Calculated properties

According to r2SCAN meta-GGA, the Mo-Cl pair (Mo on Cu's site and Cl on Cu's site) in copper (Fm3̄m) (supercell of 108 sites, relaxed pair distance 4.92 Å, unrelaxed 5.05 Å, 1 shared host neighbour) (remark: this method missed its lab check on indium's pairs in Cu and Ag) has a binding energy (positive for attraction) of 0.065 eV.
According to r²SCAN-D4//ωB97X-D3(BJ), the gas-phase dissociation ZnEt(CF3) → ZnEt + CF3 (remark: not checked against measurements) has a bond dissociation energy at 0 K of 2.92 eV.
According to HISS, oxygen vacancy with incorporated sulfur near the interface between amorphous Al₂O₃ and the amorphous InGaZnO₄ beneath it (depth in a-InGaZnO₄ = 2.4 Å, relative to interface 1) (remark: one site in one model; shallow levels aren't counted; includes a wider rearrangement of the stack) has a stable defect charge at EF − EV = 0, with EV that of a-InGaZnO₄ of 4 e and an equilibrium charge state at EF = EC in a-InGaZnO₄ of 0.00 e.
At the HSE06 hybrid DFT level, Sb on Zr's site in monoclinic ZrO2 (P21/c) (remark: the host's gap may be too narrow; this method missed its lab check) shows a transition level (+/−) above Ev of 3.18 eV and a transition level (+/−) below Ec of 2.09 eV.
At the ωB97M-V/C-PCM//B3LYP-D4 with no outer waters level, C₂H₄NO₂⁻ binding to [Cu(C₂H₄NO₂)(H₂O)₄]⁺ in water to give [Cu(C₂H₄NO₂)₂(H₂O)] with release of 3 H₂O (ligand, in any protonation state: glycinate) (remark: the same calculation in ωB97M-V/SMD missed its lab check) shows a lg K for complex formation at 25 °C of 19.5.
At the ωB97X-D3(BJ) level, the transition state of the gas-phase protolysis Ru(CH3)Cp(CO)2 + N2H4 → Ru(NH2NH)Cp(CO)2 + CH4 (along the singlet reaction coordinate) shows a r(Ru–C) for the bond being broken of 2.29 Å, a Ru-C Mayer bond order (breaking bond) of 0.56, a r(H–N) for the bond being broken of 1.30 Å, a H-N Mayer bond order (breaking bond) of 0.37, a r_Ru–N (forming bond) of 2.09 Å and a Mayer bond index for the forming Ru-N bond of 0.91.
At the LC-ωPBE-D3(BJ)/SMD//B3LYP-D4 level, the hydrolysis of the Si–C bond of Si(OSiH₃)₃-CH₃ (a low-k organosilicate cluster model) in aqueous solution (in neat water with 3 additional explicit waters, associative route) (remark: this method missed its lab check) shows a ΔG(separated reactants → reactant complex) at 25 °C of 28.9 kJ mol⁻¹, a relative Gibbs free energy of TS1 (Si-O bond forming and 2 H transfers, 25 °C, separated reactants set to zero) of 114.4 kJ mol⁻¹, a ΔG‡(TS2) with respect to the separated reactants for Si–C scission with H transfer at 25 °C of 205.0 kJ mol⁻¹ and a ΔG of the product complex vs. separated reactants (25 °C) of -64.4 kJ mol⁻¹.
According to PBE0-D3(BJ)//ωB97X-D3(BJ), the gas-phase dissociative electron attachment e⁻ + AcOnBu → CH3C(O)OCH2 + nPr⁻ (parent molecule: butyl acetate) (remark: not checked against measurements; a structure keeps a stray imaginary mode) has a 0 K thermochemical limit for the reaction of 3.78 eV.